With GGA-PBEsol, we obtain for cubic YOH (F-43m) a calculated minimum vertical band gap of 3.987 eV.
With HSE, we obtain for ordered PbS$_{0.4}$Se$_{0.2}$Te$_{0.4}$ (I4mm) (at 1.5 GPa) a calculated minimum vertical band gap of 0.763 eV.